{"formula": "UIrSi", "sg": "Pnma", "xc": "r²SCAN, with independent particles", "film's extinction coefficient k at 193 nm": 2.08, "film's refractive index n at 193 nm": 1.87}